Simulation summary

[r2SCAN+rVV10] adsorbate-free GaN(10-10), reaction CBr4(g) → CBr3* + Br* (dissociative adsorption; CBr3 goes to the Ga atom and Br to the N atom) at two bonded surface atoms (bare Ga and bare N), 1.32 nm² cell: length of the newly formed C-Ga bond in the product = 2.04 Å, length of the newly formed Br-N bond in the product = 1.95 Å
[r2SCAN+rVV10] fluorinated wurtzite ZnO(10-10), with 11.9 F per nm², surface Zn atom (bonded to O and 2 F, and to F of the adsorbate; 0.8 Å below the adsorbate-free surface's top heavy atom) beside reacted F2 (split into 2 × F (on Zn)), coverage 0.75 per nm² (remark: the surface is metastable, as it has a lower form; other products may be lower): d_Zn-O = 1.87 Å, distance from Zn to its nearest bonded F neighbour = 1.93 Å, maximum bond distance r_max(Zn–F) = 1.94 Å, surface–adsorbate Zn–F bond length = 2.01 Å
[r2SCAN with semicore states] non-crystalline In-Zn oxide of metal composition In:Zn = 1:2, O atom (bonded to 1 In and 3 Zn at 1.93 to 2.21 Å), defect-free, quenched sample 7 (remark: such values missed their lab check; a learned potential made the glass): C_Q (e²qQ/h) of ¹⁷O = -1.37 MHz
[r2SCAN+rVV10] α-cristobalite SiO2(101) with 4.9 OCH3 per nm², O atom (in OH; bonded to H, and to C of the surface; donating an H bond to O) of reacted atomic O (turned into OH (with H from the slab, on C)), coverage 0.61 per nm² (remark: other products may be lower): d_O-H = 0.98 Å, oxygen–carbon bond distance to the surface = 1.38 Å, r(H···O) as hydrogen-bond donor = 1.80 Å, vertical distance above the highest heavy atom of the adsorbate-free surface = 0.7 Å
[HSE06 on r2SCAN geometries] BAs (F-43m), in shear on (111) along [1-10], other stresses relaxed (remark: on a coarse k-mesh that may miss the band edges): band gap at the r2SCAN maximum stress = 0.00 eV
[r2SCAN ΔSCF on r2SCAN+rVV10 geometries] hydroxylated anatase TiO2(001) surface (4.7 terminal OH/nm²), O atom (in C6H18N3O3Ti; bonded to O and C, and to Ti of the surface) of the adsorbed product of the step O-Ti(NMe2)3* + O3 → O-Ti(NMe2)2(NMeCH2-OOOH)* (earlier: Ti(NMe2)4 binds at O-H and loses NMe2 as HNMe2), coverage 0.78 per nm² (remark: not checked against measurements; the real surface's full reconstruction is left out; the product may have lower forms): initial-state part of the O 1s XPS chemical shift relative to oxygen bonded to one neighboring oxygen in O3 vapor = -0.31 eV
[HSE06-D3//r2SCAN+rVV10] MoCl5* on bixbyite Y2O3(111) fluorinated with 3.1 bridging F per nm², coverage 0.52 per nm², intact (remark: not checked against measurements): energy of adsorption, negative when adsorption is favorable = -3.53 eV
[optB88-vdW//rev-vdW-DF2] reaction SiH2I2* → SiH2I* + I* on Ni-terminated δ-Ni2Si(100) (axes b < a < c) precovered with 5.7 I per nm², 1.05 nm² cell (remark: not checked against measurements; an adsorbed state may be short-lived): reaction energy at infinite separation of the adsorbed species = 0.02 eV
[r2SCAN with half a core hole] amorphous InGaZnO4 (cooled at 270 K/ps), O atom (of a hydroxyl; neighbours In at 2.10 Å (which has 5 O), Zn at 2.14 Å (4 O), Zn at 2.23 Å (4 O); H at 0.975 Å; 0.97 Å from the defect) at interstitial H (charge +1; as a hydroxyl; nearest metals Zn at 2.3 Å, Zn at 2.6 Å, In at 2.7 Å, Ga at 2.7 Å and Zn at 2.7 Å), 1 eV broadening, energy scale calibrated to ZnO's measured peak (remark: such values missed their lab check; a learned potential made the glass): oxygen K-edge XAS onset (0.25 Mb cross-section threshold) = 533.07 eV, center of gravity of the O K-edge absorption from 528 to 548 eV = 539.79 eV, O K-edge XANES peak energy (peak 1 of 3) = 536.5 eV, energy of the 2nd of 3 peaks in the O K-edge XANES = 539.0 eV, O K-edge absorption peak energy (3rd of 3 peaks) = 540.8 eV
[transition-state theory with Eckart tunneling on PW6B95-D3(BJ)//ωB97X-D3(BJ)] gas-phase addition reaction Ir[MeC(NMe)2](CO) + CH3OH → IrH[MeC(NMe)2](CH3O)(CO), Me-amd: N,N'-dimethylacetamidinate (remark: the same calculation in ωB97M-V missed its lab check on rates; overstated, as the saddle lies below the reactants; may be far slower at low pressure): log10 k at 100 °C (high-pressure limit, k in cm³ molecule⁻¹ s⁻¹) = -10.3, log10 k at 200 °C (high-pressure limit, k in cm³ molecule⁻¹ s⁻¹) = -11.2, log10 k at 300 °C (high-pressure limit, k in cm³ molecule⁻¹ s⁻¹) = -11.9, log10 k at 400 °C (high-pressure limit, k in cm³ molecule⁻¹ s⁻¹) = -12.3
[r2SCAN with a full core hole] amorphous In-Zn oxide (In:Zn = 2:1), O atom (neighbours Zn at 1.91 Å (which has 4 O), In at 2.08 Å (6 O), In at 2.12 Å (5 O)), defect-free, quenched sample 1, 1 eV broadening, energy scale calibrated to ZnO's measured peak (remark: not checked against measurements; a learned potential made the glass): O K-edge σ_abs at peak 1 of 3 = 0.90 Mb, cross section at the 2nd of 3 maxima in the O K-edge NEXAFS = 0.87 Mb, oxygen K-edge X-ray absorption cross section at peak 3 of 3 = 0.34 Mb
[ωB97M-V/C-PCM//B3LYP-D4 with no outer waters and a literature proton hydration energy] reaction [As(H3SiO4)(OH)2](aq) ⇌ [As(H2SiO4)(OH)2]⁻(aq) + H⁺(aq), ligand, in any protonation state: silicate (remark: the same calculation in ωB97M-V/SMD missed its lab check): −log Ka at 25 °C = 11.5